Simulation summary

orthorhombic Li3AgI4 (Amm2) by DSH → calculated energy gap 5.42 eV
monoclinic Cs2HfF4Br2 (C2/m), (001) plane strained biaxially by +1% by PBEsol → calculated energy gap 4.97 eV